Computed values

Q: What does DFT (r2SCAN) give for HfZr2 (space group P-62m)?
A: The minimum hafnium–zirconium bond distance d_min is 3.16 angstrom and the smallest zirconium–zirconium separation d_min is 3.18 angstrom.